According to r²SCAN, Ar trapped at a vacancy in Mo in Im-3m (Ar next to 14 Mo) (remark: not checked against measurements) has a binding energy of interstitial argon to the vacancy excluding ZPE (positive for attraction) of 7.48 eV and a binding energy Eb between the vacancy and the Ar interstitial (zero-point vibrations included, positive if binding is favourable) of 7.52 eV. According to r²SCAN+rVV10 on rescaled r²SCAN geometries, Ar trapped at a vacancy of Ti in TiN in Fm-3m (Ar next to 6 N and 12 Ti) (remark: not checked against measurements; the small cell strains the interstitial, raising its energy) has a binding energy of interstitial argon to the vacancy excluding ZPE (positive for attraction) of 6.79 eV and an energy released when the vacancy captures an interstitial Ar atom (positive if exothermic, with r²SCAN zero-point correction) of 6.78 eV.